DFT results

Q: What does r2SCAN ΔSCF on r2SCAN+rVV10 geometries give for a surface Ir atom (bonded to 9 Ir, and to Co of the adsorbate; 1.2 Å below the adsorbate-free surface's top heavy atom) beside intact adsorbed CoCp(CO)2 on Ir(111) with a quarter monolayer of O adsorbed at fcc hollows in a (2×2) pattern (coverage 0.98 × 10¹⁴ cm⁻²) (remark: its lab check passed, but had no case like this; at best metastable, as a reacted form is lower; a bond of the surface opens)?
A: The EB(Ir 4f7/2) (EF = 0, calibrated to one experimental line) is 60.29 eV, the Ir 4f7/2 CLS relative to the substrate component is -0.52 eV, the initial-state Ir 4f7/2 chemical shift referenced to the substrate signal is -0.50 eV and the final-state (screening) contribution to the Ir 4f7/2 binding energy shift from the substrate line is -0.02 eV.